Simulation summary

Formula, Symmetry, Case, Method, Result
sinoite (disilicon dinitride oxide), -, "nitrogen–nitrogen complex (N_O–N_O), +1 charge state, S = 1/2, symmetry close to Cs", HSE06 hybrid DFT, N↑ − N↓ summed over all N atoms 0.96 electrons; N↑ − N↓ summed over all O atoms 0.01 electrons; N↑ − N↓ summed over all Si atoms 0.03 electrons
beta-silicon nitride, P6_3/m, "substitutional rhenium on the silicon site (Re_Si), 0 charge state, S = 1/2, symmetry close to Cs", r2SCAN on HSE06 geometries, N↑ − N↓ summed over all N atoms 0.27 electrons; N↑ − N↓ summed over all Re atoms 0.69 electrons; N↑ − N↓ summed over all Si atoms 0.04 electrons